First-principles data

Formula; Space group; Functional; Remark; Formation energy referenced to the I4/mmm phases of Y4N3 and Y4O3 [meV per atom]
Y8O5N; C222, #21; optB88-vdW; doubtful: it includes the strain energy of another functional's geometry; -14.90